Simulation summary

GeSi2O6 [C222] | PBE | V/N: 15 A^3/atom